{"compound": "Ge1 La2 Mg1 O6", "space_group": "No. 148", "method": "GW (G0W0@HSE06)", "calculated energy band gap [eV]": 6.74}
{"compound": "L12 AgCu₃", "system": "in the PdCu₃ lattice", "method": "HSE06", "calculated energy band gap [eV]": 0.00}